Simulation summary

[r2SCAN] the Σ67 (972)[-111] symmetric tilt grain boundary in fcc Cu (remark: not checked against measurements): work of separation = 2.86 J/m^2
[rev-vdW-DF2 on r2SCAN+rVV10 geometries] a-SiO₂ (1 OH per 6 Si, Si₃₆O₇₅H₆ supercell), reaction Si-OH + NH3 → Si-NH2 + H2O of one molecule with one Si-OH bond, local geometry of one 1.61 Å bond selected for an energetically low transition state: target Si linked to 4 O, outgoing O to 1 H and 1 Si at 131° relative to the reacting bond (remark: barely checked against measurements; the glass is a bond-switching model; other bonds change too; probably about 0.2 eV too low, to judge by coupled cluster on molecules; the highest of 2 saddles): transition state energy E_TS (referenced to the free gas and pristine glass) = 0.84 eV, energy barrier relative to the most stable pre-reaction complex at the bond = 1.09 eV